CuNi2AuN (space group P4/mmm, No. 123) by DFT-PBEsol -> minimum optical phonon frequency ω_min at the Γ point (imaginary modes negative) 126.2 1/cm, basal-plane ρe-ph at 300 K 33.56 μΩ cm, phonon resistivity ρph parallel to c at T = 300 K 77.94 μΩ cm, electron-phonon coupling constant λ 0.605, mean free path le of conduction electrons at 300 K 6.871 nm
BaSr3Ni4Si4 (space group I4mm) by DFT-r2SCAN -> minimum optical phonon frequency ω_min at the Γ point (imaginary modes negative) 73.95 1/cm
NbVAu2 (space group P4/mmm, No. 123) by optB88-vdW -> minimum optical phonon frequency ω_min at the Γ point (imaginary modes negative) 72.96 1/cm
Ti2V3Cr (space group R-3m) by DFT-HSE06 -> minimum optical phonon frequency ω_min at the Γ point (imaginary modes negative) 111.6 1/cm